Computed values

W₂NbGe₂ (P4/mbm)
functional: DFT-r2SCAN
theoretical energy gap: 0.00 eV

InGa₃N₃Sb (Cm), +2.4% isotropic strain within the (001) plane
functional: DFT-PBEsol
remark: doubtful
DOS near EF (about ±0.2 eV): 0.162 states/eV per atom
total energy per atom referenced to zero strain: 5.246 meV/atom

LiO2 (P42/mnm)
functional: DFT-r2SCAN
DOS near EF (about ±0.2 eV): 0.880 states/eV per atom
energy difference ΔE with respect to the Pnnm phase: 205.7 meV/atom

Cu₂CdHfSe₄ (I4̄2m), ε_[001] = -1%, uniaxial
functional: DFT-HSE06
theoretical direct gap Eg,dir: 2.120 eV
total energy per atom referenced to zero strain: 0.294 meV/atom
uniaxial stress σ (positive in tension): -0.342 GPa

Y₆Ga₂O (Fm3̄m)
functional: MACE-MPA-0 (machine-learned potential)
remark: without LO-TO splitting
highest-frequency Γ mode without LO–TO splitting: 287 cm^-1

CdSb₂ (P3̄m1)
functional: PET-MAD-S 1.6 (machine-learned potential)
Hill shear modulus: 19.29 GPa
Young's modulus (Voigt–Reuss–Hill average): 50.25 GPa
energy difference ΔE with respect to the I4122 phase: 82.89 meV/atom
Poisson's ratio from the Hill-averaged bulk and shear moduli: 0.303
aggregate compressional wave velocity VP: 3.114 km s⁻¹
vt (polycrystal): 1.657 km s⁻¹

NaAuTeSe₂ (C2/c)
functional: PBEsol+D3
remark: doubtful: it relaxed to a cell whose proportions differ from the given one's by over 8%
hole effective mass (harmonic mean over directions): 1.105 m0

Ti₃VAl₂N₂ (P3̄m1)
functional: N12
DOS near EF (about ±0.4 eV): 0.514 states/eV per atom

MnAl (Pm-3m), +0.75% uniaxial strain along [111]
functional: PBEsol+SOC
DOS near EF (about ±0.2 eV): 1.054 states/eV per atom
largest on-site spin moment: 1.852 μ_B
max. abs. orbital moment on a single atom: 0.039 μ_B
observed: unstrained MnAl (τ, P4/mmm): ordered moment 1.94 μB (for Mn)

NaMgBiI₆ (P312)
functional: DFT-PBEsol
remark: doubtful
me*: 0.80 m0

RbCuC2 (P42/mmc)
functional: DFT-r2SCAN
theoretical direct gap Eg,dir: 2.050 eV

Ba₂In₇Sn (P4̄m2)
functional: PET-OMat-S (machine-learned potential)
formation energy per atom: -0.37 eV per atom